First-principles data

formula; space group; theory; remark; ΔE_mix vs. Pm NbWS4 and Pm NbWSe4 [meV per atom]
NbWSe2S2; #6; PET-MAD-S 1.6 (machine-learned potential); doubtful: it includes the strain energy of another functional's geometry; -7.218